First-principles data

DFT-HSE06 run on substitutional zinc on the indium site with additional hydrogen in the vicinity of the amorphous Al2O3/bixbyite In2O3(001) interface, 3.9 Å into the bixbyite In2O3 from interface 1 (remark: one site in one model; a metastable level; involves a charge at which the stack's own anions bond to each other; this method missed its lab check) finished: ε(+2/+1) − E_VBM of bixbyite In2O3 = 0.89 eV